| compound | space group | functional | result |
|---|---|---|---|
| KTlSiF6 | P312 | r²SCAN shifted to the HSE06 gap | long-wavelength limit of the optical refractive index n_∞ 1.46; high-frequency dielectric constant 2.14; n(589 nm) 1.48; static electronic birefringence 0.008; birefringence Δn at 589 nm 0.008; Abbe's number 53 |
| monoclinic ScNa3Sb2Te6 | #12 | r²SCAN+rVV10 shifted to the HSE06 gap | long-wavelength limit of the optical refractive index n_∞ 3.51; high-frequency dielectric constant 12.3; n(589 nm) 4.30; static electronic birefringence 0.653; birefringence Δn at 589 nm 0.922; optical absorption edge at 1 μm⁻¹ (direct transitions only) 1.80 eV |
| triclinic TlN2O6 | #1 | r²SCAN shifted to the HSE06 gap | long-wavelength limit of the optical refractive index n_∞ 1.73; high-frequency dielectric constant 3.01; n(589 nm) 1.77; static electronic birefringence 0.068; birefringence Δn at 589 nm 0.071; Abbe's number 27 |
| trigonal SnBiKI6 | #149 | r²SCAN shifted to the HSE06 gap+SOC | long-wavelength limit of the optical refractive index n_∞ 2.40; high-frequency dielectric constant 5.77; n(589 nm) 2.77; static electronic birefringence 0.056; birefringence Δn at 589 nm 0.115; optical absorption edge at 1 μm⁻¹ (direct transitions only) 1.82 eV |
| rhombohedral PdMnSr2O6 | #166 | r²SCAN+U shifted to the HSE06 gap | long-wavelength limit of the optical refractive index n_∞ 2.55; high-frequency dielectric constant 6.49; n(589 nm) 3.20; static electronic birefringence 0.121; birefringence Δn at 589 nm 0.244; optical absorption edge at 1 μm⁻¹ (direct transitions only) 2.06 eV |
| Na4(BrO3)(ClO3)3 | R3 | r²SCAN shifted to the HSE06 gap | long-wavelength limit of the optical refractive index n_∞ 1.64; high-frequency dielectric constant 2.68; n(589 nm) 1.66; static electronic birefringence 0.018; birefringence Δn at 589 nm 0.020; Abbe's number 48 |
| orthorhombic CaCsI3 | - | r²SCAN+rVV10 shifted to the HSE06 gap | long-wavelength limit of the optical refractive index n_∞ 1.85; high-frequency dielectric constant 3.43; n(589 nm) 1.90; static electronic birefringence 0.006; birefringence Δn at 589 nm 0.006; Abbe's number 26 |
| trigonal NpHgPbBr6 | #163 | r²SCAN+rVV10 shifted to the HSE06 gap | long-wavelength limit of the optical refractive index n_∞ 2.21; high-frequency dielectric constant 4.87; n(589 nm) 2.04; static electronic birefringence 0.027; birefringence Δn at 589 nm 0.119; optical absorption edge at 1 μm⁻¹ (direct transitions only) 1.19 eV |
| orthorhombic C5H3BrO2 | #33 | r²SCAN+rVV10 shifted to the HSE06 gap | long-wavelength limit of the optical refractive index n_∞ 1.83; high-frequency dielectric constant 3.33; n(589 nm) 1.89; static electronic birefringence 0.249; birefringence Δn at 589 nm 0.289; Abbe's number 16 |
| BiSF | P3m1 | r²SCAN shifted to the HSE06 gap+SOC | long-wavelength limit of the optical refractive index n_∞ 2.87; high-frequency dielectric constant 8.22; n(589 nm) 3.22; static electronic birefringence 0.216; birefringence Δn at 589 nm 0.280; optical absorption edge at 1 μm⁻¹ (direct transitions only) 1.54 eV |
| trigonal Au7P10I | #162 | r²SCAN shifted to the HSE06 gap | long-wavelength limit of the optical refractive index n_∞ 3.62; high-frequency dielectric constant 13.1; n(589 nm) 4.34; static electronic birefringence 0.404; birefringence Δn at 589 nm 0.807; optical absorption edge at 1 μm⁻¹ (direct transitions only) 1.17 eV |
| KNiAu3(CN)6 | P312 | r²SCAN shifted to the HSE06 gap | long-wavelength limit of the optical refractive index n_∞ 1.96; high-frequency dielectric constant 3.86; n(589 nm) 2.07; static electronic birefringence 0.090; birefringence Δn at 589 nm 0.031; Abbe's number 9.9 |